Simulation summary

Q: What does r²SCAN+D3(BJ)-ATM give for hexagonal Al3 Ir1 Mg2 (P6₃/mmc, #194)?
A: The E_f is -0.48 eV/atom.

Q: What does PBEsol give for monoclinic Mn1 Pt1 Rh3 (P2₁/m, #11) (remark: not the ground state)?
A: The E_f is -0.10 eV/atom.

Task: estimate the MACE-MPA-0 (machine-learned potential) result for Mn2Fe3Pt2Ni3 (P4mm) (remark: not the ground state).
Answer: E_f -0.13 eV/atom

Task: estimate the OFR2 result for orthorhombic Cd2 Ge1 Pt2 Si1 (Pmc2₁, #26) (remark: doubtful: it includes the strain energy of another functional's geometry).
Answer: E_f -0.35 eV/atom

Task: estimate the LDA result for rhombohedral Mo2 Ta1 W2 (R3̄m, #166) (remark: doubtful: it includes the strain energy of another functional's geometry).
Answer: E_f -0.06 eV/atom

Q: What does PET-MAD-S 1.6 (machine-learned potential) give for orthorhombic Sn1 V2 W3 (Cmmm, #65)?
A: The E_f is 0.21 eV/atom.

Q: What does PBEsol give for tetragonal As3 Y2 Zr1 (I4/mmm, #139)?
A: The E_f is -1.43 eV/atom.

Q: What does vdW-DF-cx give for LaCoIr (Imma)?
A: The E_f is -0.42 eV/atom.

Q: What does r2SCAN give for hexagonal C1 Mo2 Si1 (P6̄m2, #187)?
A: The E_f is -0.10 eV/atom.

Task: estimate the r2SCAN result for monoclinic C1 La6 N2 O3 (C2/m, #12).
Answer: E_f -2.15 eV/atom

Q: What does r²SCAN-L give for monoclinic Nb2 Pd1 Se2 Te4 (Cm, #8) (remark: doubtful: it includes the strain energy of another functional's geometry)?
A: The E_f is -0.55 eV/atom.

Q: What does r²SCAN+D3(BJ) give for rhombohedral ordered In₀.₈₇₅Ga₀.₁₂₅Se (R3m, #160)?
A: The E_f is -0.66 eV/atom.